Calculations on the (11-20) CuAg2Co surface (space group R3m) (film thickness 8.1 Å) with r²SCAN yield an average distance from each atom to its closest neighbor of 2.507 angstrom, a separation of the film's two opposite outermost atomic planes of 7.186 angstrom and a shortest interatomic contact of 2.259 angstrom.